Computed values

| Compound | Symmetry | Method | Calculated band gap [eV] |
|---|---|---|---|
| cubic B3InN4 | P-43m, No. 215 | revTPSS | 3.4 |
| cubic F2Hg | Fm-3m, No. 225 | PBE+SOC | 0.5 |